First-principles data

- Sn3Ti5 in P6_3/mcm, Pb atom occupying a Sn lattice site, 1 out of 12: DFT (r2SCAN) lattice constant a 8.049 Å, lattice constant c 5.433 Å, mean distance from the doped site to its 11 nearest neighbours 2.954 Å, change in volume per atom 0.409 %
- MoTe2 in P-6m2, sheet, 4 layers: revTPSS hole mass (harmonic mean over directions) 0.651 m_e
- C3NbTi2 (10-10) in P-3m1, 13.3 Å thick: r2SCAN+SOC (remark: doubtful: it includes the strain energy of another functional's geometry) surface energy 3.79 J/m2
- chalcopyrite AgInS2 in I-42d: r2SCAN+D4 calculated widest gap near the Fermi level 0.864 eV, calculated gap between filled and empty levels 0.864 eV; vs lab value: band gap = 1.9 eV (chalcopyrite, 298 K, low-temperature form)
- KRhF6 in R-3m, (11-20) surface, 11.3 Å film: DFT (PBEsol) work function 7.84 eV
- CuSbSn in P3m1: DFT (LDA) volume 21.9 Å³/atom
- GeSn in Cm, neutral Ge-on-Sn antisite defect (next to 3 Ge and 1 Sn), simulation box of 36 atoms: BEEF-vdW density of states within about 0.4 eV of the Fermi level 0.102 states/eV per atom
- Ga2MnO8Sb in Cmmm, neutral Ga-site vacancy, simulation box of 24 atoms: hybrid DFT (HSE06) density of states within about 0.4 eV of the Fermi level 0.083 states/eV per atom, spin polarisation near the Fermi level 94.77 %, net spin moment of the cell 1 μB, largest spin moment on one atom 2.527 μB
- Ir2Ti in Cmmm: DFT (PBEsol) (remark: without LO-TO splitting) top optical phonon 311 cm-1
- MgS2 in R-3m, (11-20) surface, 3.9 Å film: HSE06@PBE calculated band gap 2.78 eV
- As3Ba2Ta (100) in Cmcm, 19.2 Å thick: hybrid DFT (HSE06) calculated band gap 0.00 eV
- Sc3Mn2IrSn2Ge in Pm: DFT (PBEsol) calculated band gap 0.00 eV